Formula; Symmetry; System; Functional; Remark; Result
monoclinic C₂H₇ClN₄O₅; P2₁/c; at 6 GPa; DD-RSH-CAM; -; calculated smallest direct gap 8.890 eV
monoclinic CdLi₂SiS₂Se₂; Pm; -; r2SCAN; -; "density 3.531 g/cm³; mean distance to the nearest neighbour 2.298 Å; lattice constant a 6.873 Å; lattice constant b 7.940 Å; lattice constant c 6.880 Å; β of the conventional cell 109.5 °"
hexagonal Zn₄TaSc; P6₃mc; -; HISS; -; calculated band gap 0.00 eV
orthorhombic B₃AlP₃As; Pmm2; -; vdW-DF-cx; doubtful: the gap is so narrow that the bands may be crossed or inverted; calculated smallest direct gap 0.136 eV
cubic MnMgF₆; Fm-3m; moments alternating up-down-up-down; HSE06; -; net magnetic moment 0.00 μB per atom
orthorhombic C₈H₆I₂N₂; Pca2₁; -; PET-MAD-S 1.6+D3(BJ) (machine-learned potential); -; volume 13.3 Å³ per atom
K2LiYb3S6; C2/m; -; r2SCAN; doubtful; "lattice constant a 6.891 Å; lattice constant b 11.93 Å"
LaY2RhPd2Al3; Amm2; -; MACE-MPA-0 (machine-learned potential); -; formation energy -0.87 eV per atom